First-principles data

Crystal & System & Method & Remark & Result \\
\hline
amorphous SiO2 with 4.1 OH per nm² & C atom (in a molecule with no bond to the surface; bonded to N and 2 C; C-N 1.37 Å, C-C 1.40 to 1.41 Å) of intact adsorbed benzotriazole, coverage 0.69 per nm² & r2SCAN ΔSCF on r2SCAN+rVV10 geometries & not checked against measurements; one small patch, and a learned potential made the glass; the surface is metastable, as it has a lower form & core-level C 1s binding-energy shift (relative to C bonded to N and 2 C in gaseous benzotriazole, 1.38, 1.40 and 1.41 Å from its heavy neighbours) -0.03 eV; initial-state part of the C 1s shift (relative to C bonded to N and 2 C in gaseous benzotriazole, 1.38, 1.40 and 1.41 Å from its heavy neighbours) 0.72 eV; final-state (screening) part of the C 1s shift (relative to C bonded to N and 2 C in gaseous benzotriazole, 1.38, 1.40 and 1.41 Å from its heavy neighbours) -0.75 eV \\
β-Si3N4(0001) (6.0 NH2/nm², 6.0 NH/nm²) & C atom (in C7H9Ru; bonded to 2 H and 2 C) of the adsorbed product of the step N-H* + Ru(EtCp)2 → N-Ru(EtCp)* + EtCpH, coverage 0.67 per nm² & PBEsol ΔSCF on r2SCAN+rVV10 geometries & not checked against measurements; the product may have lower forms & core-level C 1s binding-energy shift (relative to C bonded to 2 H and 2 C in gaseous Ru(EtCp)2) -1.12 eV \\
Ru(0001), with a quarter layer of O in hcp hollows (2×2) & C atom (bonded to 3 H and N; one of 10 alike) of intact adsorbed Ta(NMe2)5, coverage 0.99 per nm² & r2SCAN ΔSCF on r2SCAN+rVV10 geometries & not checked against measurements; the hole is probably overscreened in this small cell & C 1s core-level shift with respect to C bound to 3 H and N in gaseous PDMAT after adding the adsorbate-free surface's work function 0.17 eV; final-state (screening) part of the C 1s shift (relative to C bonded to 3 H and N in gaseous Ta(NMe2)5, after adding the adsorbate-free surface's work function) -1.33 eV \\
a-InGaZnO4 with OH coverage of 6.9 nm⁻² & C atom (in C4H10Al; bonded to 3 H and C; C-C 1.53 Å) of reacted AlEt3 (split into C4H10Al (on O) and C2H5 (on Ga)), coverage 0.86 per nm² & r2SCAN ΔSCF on r2SCAN+rVV10 geometries & not checked against measurements; one small patch, and a learned potential made the glass; the surface is metastable, as it has a lower form; other products may be lower & C 1s CLS (zero at C attached to 3 H and C in gas-phase AlEt3) -0.99 eV; initial-state part of the C 1s shift (relative to C bonded to 3 H and C in gaseous AlEt3) -0.05 eV; final-state (screening) part of the C 1s shift (relative to C bonded to 3 H and C in gaseous AlEt3) -0.94 eV \\
SiO2 on 4H-SiC(0001) and (000-1) (model 4) & C atom (bonded to 1 C at 1.53 Å and 3 Si at 1.92 to 2.03 Å; 0.8 Å from the defect's centre; 1.3 Å into the 4H-SiC from the interface at the Si face (0001) of 4H-SiC) at a regular C-C bond (charge +2; 1.2 Å into the 4H-SiC from the interface at the Si face (0001) of 4H-SiC) in a stack & PBEsol ΔSCF on HSE06 geometries & atoms' shifts narrowly missed their lab check; one small model of the interface; a bond of the stack has broken; a final state kept from drawing electrons into an empty level & C 1s CLS vs. the same atom with the defect absent 1.36 eV; C 1s binding-energy shift excluding final-state screening, vs. the same atom with no defect 1.53 eV; final-state contribution to the C 1s core-level shift relative to the same atom without the defect -0.17 eV \\
alpha-Al2O3 & C-O pair (C_{Al}–O_{i}), charge -3, atom: C with 2 O at 1.25 to 1.28 Å and 1 Al at 1.86 Å, part of the defect & HSE06 ΔSCF on r2SCAN geometries & such values missed their lab check & ΔEB(C 1s) relative to C_Al (q = +1) -6.24 eV \\
Ir(111) surface with a 1/4 ML (2×2) oxygen overlayer in fcc hollow sites & C atom (in CO; bonded to O, and to 3 Ir of the surface) of reacted Mo(CO)6 (split into C5MoO5 (on Ir and O) and CO (on Ir)), coverage 0.98 per nm² & RPBE ΔSCF on r2SCAN+rVV10 geometries & not checked against measurements; other products may be lower & C 1s core-level shift (work function of the adsorbate-free surface added) with respect to C bound to O and Mo in gaseous molybdenum hexacarbonyl -2.15 eV \\
hydroxyl-covered monoclinic HfO2(-111) with OH densities of 2.3 nm⁻² (terminal) and 2.3 nm⁻² (bridging) & C atom (bonded to H and 2 C; one of 5 alike) of intact adsorbed SiPh(OMe)3, coverage 0.76 per nm² & r2SCAN ΔSCF on r2SCAN+rVV10 geometries & not checked against measurements & core-level C 1s binding-energy shift (relative to C bonded to H and 2 C in gaseous SiPh(OMe)3, 1.39 and 1.39 Å from its heavy neighbours) -0.79 eV; initial-state part of the C 1s shift (relative to C bonded to H and 2 C in gaseous SiPh(OMe)3, 1.39 and 1.39 Å from its heavy neighbours) 0.11 eV; final-state (screening) part of the C 1s shift (relative to C bonded to H and 2 C in gaseous SiPh(OMe)3, 1.39 and 1.39 Å from its heavy neighbours) -0.90 eV \\
0.5 ML O(3-fold hollow)/Mo(110)-(2×1) & C atom (bonded to H, O and C, and to 2 Mo of the surface) of intact adsorbed MeCHO, coverage 0.89 per nm² & r2SCAN ΔSCF on r2SCAN+rVV10 geometries & not checked against measurements & core-level C 1s binding-energy shift (relative to C bonded to H, O and C in gaseous MeCHO, after adding the adsorbate-free surface's work function) -4.08 eV; initial-state part of the C 1s shift (relative to C bonded to H, O and C in gaseous MeCHO, after adding the adsorbate-free surface's work function) 0.34 eV; final-state (screening) part of the C 1s shift (relative to C bonded to H, O and C in gaseous MeCHO, after adding the adsorbate-free surface's work function) -4.42 eV \\
OH/4H-SiC(0001) (1 OH on every top-layer Si) & C atom (bonded to 2 H, C and Al; one of 3 alike) of intact adsorbed AlEt3, coverage 1.02 per nm² & r2SCAN ΔSCF on r2SCAN+rVV10 geometries & not checked against measurements; an idealized termination & C 1s BE shift from C bound to 2 H, C and Al in gas-phase TEAl -1.79 eV; initial-state part of the C 1s shift (relative to C bonded to 2 H, C and Al in gaseous AlEt3) -0.73 eV; final-state (screening) part of the C 1s shift (relative to C bonded to 2 H, C and Al in gaseous AlEt3) -1.06 eV \\
dimerized Si(100) (2×1) fully covered by OH/H pairs, one per dimer, with the OH groups in line along one side of the row & C atom (in C3H9Si; bonded to 3 H and Si; one of 3 alike) of the adsorbed product of the step O-H* + SiMe3(NMe2) → O-SiMe3* + HNMe2, coverage 0.85 per nm² & PBEsol ΔSCF on r2SCAN+rVV10 geometries & not checked against measurements; the product may have lower forms & ΔEB(C 1s) relative to C bound to one Si and 3 H in gaseous (CH3)3SiN(CH3)2 -1.15 eV \\